Crystal & Space group & System & Theory & Remark & Result \\
\hline
an extra Ga atom in amorphous Si2N2O & - & mean over cells' lowest sites & DD-PBE0 on r²SCAN geometries & not checked against measurements; a learned potential made the glass; the guest binds to a flaw of the glass in some cells & E(3+/+) - E_VBM 1.17 eV \\
atomic Cl adsorbed on Rh(111) & - & - & optB88-vdW//rev-vdW-DF2 & the same calculation in rev-vdW-DF2 missed its lab check & energy of adsorption (negative = exothermic) -3.52 eV; formation energy (reference species: HCl(g), H2(g)) -1.32 eV \\
N on O's site in amorphous In-Zn oxide (In:Zn = 1:2) & - & Fermi level at the conduction band minimum, against ½N2 and ½O2 & DD-PBE0 & a learned potential made the glass; not checked against measurements, and a related check on crystals missed; a single hole may be bound too weakly & root-mean-square deviation of the formation energy from its site average, charge 0 0.18 eV \\
amorphous InGaZnO_x (In/Ga/Zn molar ratio 1/3/6) & - & H atom (neighbours Zn at 1.81 Å (which has 4 O); nearest O at 2.33 and 2.39 Å) with the most spin in its sphere at interstitial H (charge 0; as H on metal; nearest metals Zn at 1.8 Å, Zn at 2.4 Å, Ga at 2.7 Å, Ga at 2.8 Å and In at 3.3 Å) & HSE06 on r²SCAN geometries & a learned potential made the glass; the structure isn't a minimum in HSE06; this form is never the stable one in HSE06 & l = 0 component of the spin population in the atom's PAW augmentation sphere 0.288 electrons \\
clean Ru(0001) & - & (cyclopentadienyl)tris(dimethylamido)hafnium adsorbed on a full inhibitor layer of (dimethylamino)trimethylsilane (bound by SiMe3(NMe2) → SiC5H14N* + ½ H2; 1.9 per nm²), less one molecule per cell,, in-plane cell area 1.57 nm² & r²SCAN+rVV10 & not checked against measurements & molecular adsorption energy, E(surface + molecule) − E(surface) − E(molecule) -2.29 eV \\
elemental silicon (Si) & Fd-3m & under [111] uniaxial tensile stress & RPBE & - & tensile Cauchy stress σ at a strain of 15% 17.9 GPa; tensile Cauchy stress σ at a strain of 17.5% 18.4 GPa; tensile Cauchy stress σ at a strain of 20% 18.3 GPa; tensile Cauchy stress σ at a strain of 22.5% 17.3 GPa \\
Σ59 (553)[1-10] symmetric tilt grain boundary in rock-salt TiC & - & - & LAK + Landauer transport & the same calculation in r2SCAN missed its lab check on pure metals' clean boundaries & area-normalized resistance 14.6 fΩ m²; mean reflection coefficient for electrons 83.0 %; Landauer conductance per unit cross-sectional area 0.05683 ×10¹⁵ S/m² \\
adsorbed Al(iPr-MeAMD)(C2H5)2 on CoAl(110) with both Al and Co in the top layer & - & iPr-amd: N,N'-diisopropylacetamidinate & rev-vdW-DF2 & this method missed its lab check; some starts fell apart, so it may be short-lived & energy of adsorption (negative = exothermic) -1.41 eV; E_f (vs. Al(s), CH4(g), NH3(g), H2(g)) 6.80 eV \\
gaseous Te(SH) & - & name: (sulfanyl)tellurium & ωB97M-V without VV10//ωB97X-D3(BJ) & not checked against measurements & isotropic static electronic polarizability 9.41 Å³ \\
indium gallium zinc oxide (InGaZnO4) & P2/m & Al(Zn)-V(O) associate, no cation disorder, O site with first shell of 3 In + 1 Zn at mean distance 2.12 Å, net spin moment 0 μB in charge state +3 and 1 μB in charge state +2 & HISS & one charge is never the lowest (negative U); the pair isn't bound at some charges; such values missed their lab check & vertical photoionization energy for electron emission from charge state +2 1.96 eV; vertical emission energy for radiative hole capture at charge state +2 2.08 eV \\
NH3 on Si-terminated MnP-type RhSi(011), axes b < a < c & - & - & detailed balance with unit sticking on RPBE//rev-vdW-DF2 & the same calculation in rev-vdW-DF2 missed its lab check on binding energies & log₁₀ of the desorption rate coefficient in s⁻¹ at 200 °C 8.7; log₁₀ of the desorption rate coefficient in s⁻¹ at 300 °C 9.9; log₁₀ of the desorption rate coefficient in s⁻¹ at 400 °C 10.6 \\
Si(001)-(2×1):H at +1.5% in-plane strain & - & neutral Sn atom on Si's site, A_cell = 2.44 nm² & RPBE//r²SCAN+rVV10 & r2SCAN+rVV10 missed its lab check & segregation energy from the ninth atomic layer to the sixth atomic layer (negative if favourable) 0.00 eV \\
Si(001) covered by nitrided SiO2 & - & Si dangling bond (backed by three Si, a centre of the Pb family) near the interface, 1.0 Å into the Si from interface 1, total charge 0, reaction: Si• + H2 → Si-H + H & HISS & one path at one site in one model; the released atom ends up bonded, not free; the same calculation in HSE06 missed its lab check & E_IS relative to neutral DB + H2(g) 0.82 eV; transition-state energy relative to the isolated neutral dangling bond and gas-phase H2 1.23 eV; final-state energy, E_FS, with the bare neutral dangling bond and H2 in the gas phase as the energy zero 0.86 eV; reaction energy at infinite separation of reactants and products 1.25 eV \\
clean Co(0001) & - & ordered monolayer of the carboxylic acid C13H26O2 (R-COOH → RCOO* + ½ H2, R = dodecyl), molecules packed at 5.44 per nm², 2 to a cell & optB88-vdW on rev-vdW-DF2 geometries & not checked against measurements; noisy by about 0.05 eV & bare-surface work function Φ_0 5.24 eV \\
disilicon dinitride oxide (Si2N2O) & Cmc21 & V(N), charge -2, spin 1/2, about C1 symmetry, nucleus: Si with 1 O at 1.63 Å and 3 N at 1.72 to 1.74 Å, 5.13 Å from the atom with the most spin & PBEsol on HSE06 geometries & - & net unpaired spin inside the atomic Voronoi polyhedron 0.012 electrons \\
niobium metal (Nb) & Im-3m & Al diffusion via vacancies, on the Nb sublattice, in a pair with one Nb vacancy & DFT-r2SCAN & this method missed its lab check on differences between solutes & activation energy for diffusion including vacancy formation, thermal equilibrium vacancies 3.42 eV; activation energy of diffusion at a fixed vacancy concentration 0.63 eV \\
neutral loss of PF3 on electron ionization of gaseous Mo(CO)3(PF3) (products: Mo(CO)3⁺ + PF3 + 2 e⁻) & - & - & PBE0-D3(BJ)//ωB97X-D3(BJ) & not checked against measurements & minimum energy thermochemically required for the reaction at 0 K 9.57 eV \\
amorphous HfO2 with 6.7 OH per nm² & - & dichlorobis(cyclopentadienyl)hafnium adsorbed on a full inhibitor layer of (dimethylamino)trimethylsilane (bound by SiMe3(NMe2) + H* → SiC3H9* + C2H7N; 2.5 per nm²), less one molecule per cell,, 1.19 nm² cell, gas at 10 Pa & transition-state theory on r²SCAN+rVV10 & not checked against measurements; one patch of a glass that a learned potential made; with estimated vibrations & lg θ_eq for molecular adsorption at 250 °C, with no reactions considered -4.4 \\
Cl at the Σ13 (320)[001] symmetric tilt grain boundary in fcc Cu & - & one impurity atom per 0.69 nm² & DFT-r2SCAN & only its sign was checked against measurements & change in Griffith work of interfacial separation per solute atom (Rice-Wang, negative if embrittling), solute at the energetically preferred site on either fracture surface -3.16 eV; ΔW_sep per unit area with the solute on its preferred fracture surface, at the most stable site -0.73 J/m2 \\
the aqueous cleavage of the Si-F bond of Si(OSiH3)(OH)2-F (a cluster model of fluorinated SiO2) by OH⁻ & - & 3 further explicit waters, etchant at 1 mol/L, associative path & ωB97M-V/SMD//B3LYP-D4 & this method missed its lab check; the change with temperature is unreliable & Gibbs energy of activation at 80 °C taken as the largest increase from the reactants or any preceding minimum 51.3 kJ/mol; log10(k_Eyring/s⁻¹) per bond at 80 °C with 1 mol/L etchant 5.3 \\
α-quartz SiO2 & P3221 & C on Si's site next to P on Si's site, charge +1, C1 symmetry, local vibrational mode: the 2nd highest of 4 & PBEsol at r²SCAN's lattice & its lab check passed, but had no case like this & harmonic vibrational frequency 1488 1/cm \\
amorphous InGaZnO_x (In/Ga/Zn molar ratio 1/3/2) & - & Zn atom (bonded to 4 O; 3.08 Å from the defect) at an O vacancy (charge +2; the missing O was bonded to 3 Ga; nearest metals Ga at 1.7 Å, Ga at 1.9 Å, Zn at 3.1 Å, Zn at 3.3 Å and Ga at 3.4 Å) & HSE06 on r²SCAN geometries & such values missed their lab check; a learned potential made the glass; includes a lasting rearrangement of the glass & nuclear quadrupole coupling constant C_Q of ⁶⁷Zn 24.6 MHz \\
two-atom system of uncharged S and Pd in free space & - & lowest electronic state found, relative to the separated-atom limit & scalar-relativistic LDA & not checked against measurements & V(r = 0.6 Å) 762.8 eV; V(r = 0.7 Å) 462.2 eV; V(r = 0.8 Å) 280.0 eV; V(r = 0.9 Å) 166.1 eV; V(r = 1 Å) 98.89 eV; V(r = 1.1 Å) 59.23 eV \\
C dangling bond with three Si neighbors and an added H atom near the polar 4H-SiC/SiO2 interface in model 2 & - & C-face (000-1) 4H-SiC under study at interface 2 with SiO2, defect depth 1.0 Å in the 4H-SiC & DFT-HSE06 & one site in one model; a lower structure may be missing; this method missed its lab check & detachment energy of hydrogen as a free atom, with the charge state staying at 0 4.37 eV; BE vs. free H atom (E_F at 4H-SiC VB edge, positive = bound) 4.37 eV; H removal energy referenced to the free atom at E_F = (E_c + E_v)/2 of 4H-SiC (positive if bound) 4.37 eV; energy cost of removing the bound H as a free atom with E_F at the conduction band edge of 4H-SiC 2.82 eV \\
Si-C bond-breaking step in wet etching of low-k SiCOH (modeled by the SiF3-CH3 cluster) by HF in water & - & 4 added explicit waters, c(etchant) = 1 mol/L, along the associative path & ωB97M-V/C-PCM//B3LYP-D4 & this method missed its lab check & Gibbs energy of activation at 25 °C taken as the largest increase from the reactants or any preceding minimum 150.5 kJ/mol; log10(k_Eyring/s⁻¹) per bond at 25 °C with 1 mol/L etchant -13.6 \\
single Al adatom on θ-TaN(0001), with a full layer of NH in the places of the next N & - & - & rev-vdW-DF2 & an idealized termination & minimum adatom–N distance at the TS of the lowest-barrier hop 2.14 Å; height above the topmost atom of the clean surface at the saddle point of the lowest-barrier hop 0.43 Å; Bader charge at the saddle point for the most favorable hop 1.00 e; adatom spin moment magnitude (Hirshfeld) at the lowest-barrier hopping saddle point 0.00 Bohr magnetons \\
gas-phase ion-pair formation e⁻ + SnMeCl3 → SnMeCl2⁺ + Cl⁻ + e⁻ & - & - & r²SCAN-D4//ωB97X-D3(BJ) & not checked against measurements & minimum energy thermochemically required for the reaction at 0 K 8.01 eV \\
clean AlN(10-10) slab & - & N atom (in C4H13N2Si; bonded to 2 C and Si) of reacted SiH(NMe2)3 (split into C4H13N2Si (on Al and N) and C2H6N (on Al)), areal coverage of 1.08 per square nanometer & r²SCAN ΔSCF on r²SCAN+rVV10 geometries & its lab check passed, but had no case like this; other products may be lower & N 1s binding energy (referenced to the vacuum level of the adsorbate-free surface, calibrated to one measured line) 403.52 eV; N 1s BE shift from the substrate signal 2.41 eV; initial-state contribution to the N 1s core-level shift relative to the substrate peak 1.52 eV; screening component of the substrate-referenced nitrogen 1s binding-energy shift 0.89 eV \\
one N atom replacing one O atom in amorphous Ga-Zn oxide (Ga:Zn atomic ratio 1:2) & - & O site with original O–Zn bond lengths of 1.90, 1.92, 1.95 and 2.04 Å, E_F at the CBM, referenced to ½N2 and ½O2 & DD-PBE0 & a learned potential made the glass; not checked against measurements, and a related check on crystals missed; one site in one model & formation energy in charge state +1 6.94 eV; formation energy in charge state -1 3.18 eV \\
single Na atom on freestanding 1H-MoS2 monolayer with two adjacent S vacancies in the top S layer & - & - & RPBE on r²SCAN+rVV10 geometries & not checked against measurements & permeation barrier through the sheet from the upper side, relative to the adsorption site where the atom lands 6.73 eV; through-layer migration barrier for an atom landing on the lower face, relative to its landing site 6.48 eV \\
the gas-phase dissociative ionization e⁻ + Hf(NMe2)3(OMe) → Hf(NMe2)2(OMe)⁺ + NMe2 + 2 e⁻ & - & - & ωB97M-V//ωB97X-D3(BJ) & not checked against measurements & minimum energy thermochemically required for the reaction at 0 K 9.55 eV \\
substitutional Ag at a site 3.9 Å below the Pd(100) surface & - & - & rev-vdW-DF2 & this method missed its lab check on pure metals & substitutional formation energy E_form (Ag supplied by solid silver, Pd removed to solid palladium) -0.01 eV \\